First-principles data

- ordered Hf0.5Zr0.5O2 (Pc), Hf-site Si, polar orthorhombic phase, Hf and Zr in alternate (001) planes, charge +1, spin 1/2, about C1 symmetry, nucleus: Zr with 7 O at 2.10 to 2.22 Å, 2.14 Å from the atom with the most spin: HSE06 ⁹¹Zr quadrupole coupling constant CQ 18.2 MHz, η_EFG 0.81, integrated spin magnetization in the atom's Voronoi volume -0.008 electrons, spin-up minus spin-down s occupation in the atom's PAW sphere -0.002 electrons, integrated d spin density inside the atomic PAW sphere -0.007 electrons
- monoclinic ZrO2 (P21/c), C on O's site next to a vacancy of O, charge +1, spin 1/2, on the O site with 4 Zr at a mean 2.21 Å and the O site with 3 Zr at a mean 2.09 Å, about C1 symmetry, nucleus: Zr with 6 O at 2.06 to 2.32 Å and 1 C at 2.39 Å, 2.39 Å from the atom with the most spin: r²SCAN on HSE06 geometries (remark: this charge is never the stable one; the sign means little, as η is near 1) ⁹¹Zr quadrupole coupling constant CQ 26.6 MHz